Computed values

According to r2SCAN, Be_i–Ca_Ga in hexagonal gallium mononitride (charge +1, C1 but nearly Cs symmetry, local vibrational mode: the 4th highest of 9 found about its light atoms, in a phonon gap) (remark: its lab check passed, but had no case like this; further local modes may be missing) has a harmonic wavenumber of 524 cm-1.

At the PBEsol level, the band of the antisymmetric deformation of CH3 bonded to N (mixed with the antisymmetric deformation of CH3 bonded to Si; the lower in wavenumber of 2 such; 2 modes per cell) at the reacting site after the step SiMe3(NMe2) → SiMe3* + NMe2* on bare Ag(111) (1.2 nm² cell) (remark: such values missed their lab check in r2SCAN+rVV10; the product may have lower forms) shows a harmonic wavenumber (intensity-weighted mean) of 1352 cm-1.

At the r2SCAN level, Si_In–Be_Ga in CuAu-I ordered In0.5Ga0.5As [P-4m2] (In and Ga in alternate (001) planes (the real alloy is mostly random), charge 0, C1 symmetry, local vibrational mode: the highest of 6) shows a harmonic wavenumber of 452 cm-1 and a harmonic wavenumber (64-site cell, one k-point) of 462 cm-1.

According to PBEsol, the band of the symmetric N-C stretch of CH3 bonded to N (3 modes per cell) at the reacting site after the step N-H* + Hf(NMe2)4 → N-Hf(NMe2)3* + HNMe2 on β-Si3N4(0001) with 6.0 NH2 and 6.0 NH per nm² (1.5 nm² cell) (remark: such values missed their lab check in r2SCAN+rVV10; the product may have lower forms) has a harmonic wavenumber (intensity-weighted mean) of 966 cm-1.

At the r²SCAN+rVV10 level, the band of the bend of OH bonded to Si (mixed with the motion of the slab's own bonds; the 3rd highest in wavenumber of 3 such; one mode per cell) at the reacting site before the step O-H* + O-Hf(OH)3* → (O)2Hf(OH)2* + H2O (earlier: HfCl4 binds at O-H and loses Cl as HCl, then H2O replaces the grafted group's Cl with OH, releasing HCl (three times)) on amorphous SiO2 with 4.1 OH/nm² (in-plane cell area of 1.5 nm²) (remark: such values missed their lab check in r2SCAN+rVV10; one small patch, and a learned potential made the glass) shows a harmonic wavenumber of 851 cm-1.

According to r²SCAN+rVV10, the band of the antisymmetric deformation of CH3 bonded to C (2 modes per cell) at the reacting site before the step O-H* + O-ZnEt* → (O)2Zn* + C2H6 (earlier: ZnEt2 binds at O-H and loses Et as C2H6) on amorphous InGaZnO4 with 6.9 OH per nm² (1.2 nm² cell) (remark: such values missed their lab check in r2SCAN+rVV10; one small patch, and a learned potential made the glass) has a harmonic wavenumber (intensity-weighted mean) of 1487 cm-1 and a harmonic wavenumber with D in place of H of 1071 cm-1.

At the rev-vdW-DF2 level, the band of the antisymmetric deformation of CH3 bonded to Mo and Si (mixed with the umbrella of CH3 bonded to Mo and Si; the lower in wavenumber of 2 such; one mode per cell) at the reacting site before the step Cl* + SiMe3* → SiMe3Cl (earlier: SiMe3Cl dissociates at its bond to Cl) on clean Mo(110) surface (in-plane cell area of 1.1 nm²) (remark: such values missed their lab check in r2SCAN+rVV10) shows a harmonic wavenumber of 1268 cm-1.

At the r²SCAN+rVV10 level, a gain peak (mostly the O-H stretch of OH bonded to three Al) in the infrared difference spectrum (after less before, reacting groups only, field normal to the surface, 20 cm-1 line width) of the step O-H* + HfCl4 → O-HfCl3* + HCl on α-Al2O3(1-102) (hydroxylated, terminal OH: 4.1 nm⁻², bridging OH: 4.1 nm⁻²) (in-plane cell area of 1.2 nm²) (remark: such values missed their lab check in r2SCAN+rVV10; the product may have lower forms) shows a harmonic wavenumber of 3761 cm-1.